| compound | space group | case | theory | remark | result |
|---|---|---|---|---|---|
| ScZrN2 | P4/mmm | (110) slab, d_slab = 4.5 Å | DFT (r2SCAN) | - | work function 2.03 eV |
| K2NiF4-type Ca2SiO4 | I4/mmm | (100) surface, 7.1 Å film | SG4 | - | surface energy 1.17 J/m2 |
| CoN2O2I | Pnma | S substitutional on N (site 1 of 2), 1 out of 16 | rVV10 | doubtful: the cell isn't fully relaxed | substitution energy -0.07 eV |
| alpha-NbPd3 | - | Ga substitutional on Nb, 1 out of 9 | DFT (r2SCAN) | - | density of states within about 0.4 eV of the Fermi level 0.461 states/eV per atom |
| BaWN3 | P1 | neutral Ba-site vacancy (site 1 of 2), 30-atom supercell, elemental reference states | hybrid DFT (HSE06) | doubtful: it includes the strain energy of another functional's geometry | defect formation energy 5.17 eV |
| SrCa3S2Cl4 | Pm | - | r²SCAN+D3(BJ) | - | density 2.589 g/cm³; mean distance to the nearest neighbour 2.765 Å; lattice constant a 7.126 Å; lattice constant b 4.106 Å; lattice constant c 9.385 Å; β of the conventional cell 104.9 ° |
| Na3LaCl6 | R-3 | (11-20) slab, d_slab = 10.5 Å | hybrid DFT (HSE06) | - | calculated smallest direct gap 5.721 eV |
| HfTa5Mo4 | P4/mmm | (110) slab, d_slab = 4.5 Å | DFT (PBEsol) | doubtful | density of states within about 0.2 eV of the Fermi level 1.107 states/eV per atom |
| Rb5Co2O4 | P-1 | Ni substitutional on Co (3-fold site), 1 out of 8 | hybrid DFT (HSE06) | - | calculated gap between filled and empty levels 2.032 eV; net spin moment of the cell 19 μB; largest spin moment on one atom 2.558 μB |
| AuCuIn | I4mm | (110) slab, d_slab = 9.6 Å | hybrid DFT (HSE06) | doubtful | work function 4.50 eV |
| Cu | Fm-3m | - | DFT (LDA) | - | density of states within about 0.4 eV of the Fermi level 0.299 states/eV per atom |
| CaAuIn2 | Cmcm | (001) surface, 11.3 Å film | HISS+SOC | - | work function 4.23 eV |
| Sr2AgAl | P21/m | - | DFT (PBEsol) | - | lowest optical phonon at the zone centre (negative if imaginary) 56.05 cm⁻¹ |
| Ti2PtAgAl2 | P-6m2 | (11-20) surface, 6.6 Å film | DFT (r2SCAN) | - | surface energy 1.78 J/m2 |
| BaAl2S4 | P4/nbm | - | DFT (r2SCAN) | - | energy of formation -1.75 eV/atom |
| CrIr | P4/mmm | (110) slab, d_slab = 13.1 Å | TASK | doubtful: the cells may be in different spin or electronic states, so their differences needn't come from the stated change | net moment 1.53 μB/atom |
| ZrPdGe | Cmc21 | - | DFT (r2SCAN) | - | volume 17.8 Å³/atom |
| akimotoite (magnesium metasilicate) | - | Pd substitutional on Mg, 1 out of 8 | DFT (r2SCAN) | - | net spin moment of the cell 2 μB; largest spin moment on one atom 1.324 μB |
| YbPdPb | P-62m | (10-10) slab, d_slab = 20.3 Å | DFT (PBEsol) | - | work function 3.43 eV |
| lanthanum diselenide | C2/m | As substitutional on Se (next to 4 La and 1 Se), 1 out of 16 | DFT (r2SCAN) | - | net spin moment of the cell 1 μB; largest spin moment on one atom 0.300 μB |
| Be4Sn4P6BiSb | P1 | - | DFT (PBEsol) | doubtful: it relaxed to a cell whose proportions differ from the given one's by over 8% | calculated band gap 0.09 eV |
| Cu2C3S3 | P-1 | - | DFT (PBEsol) | - | bulk modulus 60 GPa |
| LiNbIrAl | F-43m | (110) slab, d_slab = 8.6 Å | r²SCAN+SOC | - | surface energy 2.32 J/m2 |
| Mg2CdZnO4 | P3m1 | (11-20) surface, 5.0 Å film | MACE-MPA-0 (machine-learned potential) | - | surface energy 1.01 J/m2 |